First-principles data

* Ga2SeTe2 (Cc), P substituting for Se, 1 in 6: HSE (remark: doubtful: it includes the strain energy of another functional's geometry) substitution energy 1.82 eV
* Pd5AgSi (P4/mmm), Pt substituting for Pd (12-fold site), 1 in 20: GGA-PBEsol substitution energy 0.19 eV
* CuHgF5 (C2/m), silver substitutional on mercury, site fraction 1/4: GGA-PBEsol substitution energy 0.72 eV
* PtPd2Ni5Ge8 (Pm), ruthenium substitutional on palladium (next to 6 Ge, 2 Ni and 2 Pt), site fraction 1/4: PET-OMat-S (machine-learned potential) substitution energy 0.38 eV
* TaTe4 (C2/c), Er substituting for Ta, 1 in 6: GGA-PBEsol (remark: doubtful) substitution energy -1.93 eV
* Ba4Nb2O9 (P63/m), tantalum substitutional on niobium, site fraction 1/4: DFT-LDA (remark: doubtful: it includes the strain energy of another functional's geometry) substitution energy -0.43 eV
* SrBi2O4 (R-3m), germanium substitutional on bismuth, site fraction 1/8: rVV10 substitution energy -0.83 eV
* Hf5Si3 (P63/mcm), antimony substitutional on hafnium (15-fold site), site fraction 1/20: r²SCAN+SOC substitution energy 3.16 eV
* AuSn4Sb3 (Pmn21), In substituting for Sn (site 1 of 3), 1 in 16: DFT-LDA (remark: doubtful: it includes the strain energy of another functional's geometry) substitution energy -0.04 eV
* Sn3Ge4SeTe6 (R3m), phosphorus substitutional on selenium, site fraction 1/4: GGA-PBEsol substitution energy 0.88 eV
* In2GaP2Sb (I-4m2), Pb substituting for In, 1 in 10: MS0 (remark: doubtful: it includes the strain energy of another functional's geometry) substitution energy 1.39 eV
* chalcopyrite CuGaSe2 (I-42d), beryllium substitutional on gallium, site fraction 1/10: r²SCAN substitution energy 0.03 eV
* YScPt2 (Fm-3m), Mn substituting for Sc, 1 in 8: r²SCAN substitution energy 1.22 eV
* In5GaP4As2 (P-4m2), magnesium substitutional on indium (next to 2 As and 2 P), site fraction 1/10: r²SCAN substitution energy 0.18 eV
* NbW4CN4 (P3m1), boron substitutional on nitrogen (site 2 of 4), site fraction 1/16: optPBE-vdW (remark: doubtful: it includes the strain energy of another functional's geometry) substitution energy -1.36 eV
* wurtzite GaN (P63mc), tellurium substitutional on gallium, site fraction 1/18: GGA-PBEsol substitution energy 6.34 eV